Computed values

Calculations on CFO on O-precovered Ru(0001) (9.8 O/nm²) (surface cell area 1.02 nm²) with rev-vdW-DF2 yield a shortest interfacial O–Ru bond, adsorbate O to surface Ru of 2.10 Å, a shortest interfacial C–Ru bond, adsorbate C to surface Ru of 2.12 Å, an internal O-C bond length of the adsorbate of 1.27 Å and an internal C-F bond length of the adsorbate of 1.34 Å.